Simulation summary

[HSE06 hybrid DFT] monoclinic HfO2 (space group P21/c), Mo on Hf's site, net spin 2 μB at charge 0 and 3 μB at charge -1 (remark: such energies were too low in their lab check): classical (Franck-Condon) emission energy for radiative electron capture at charge 0 = 0.32 eV, vertical absorption energy for exciting an electron from the defect at charge -1 to the conduction band = 3.06 eV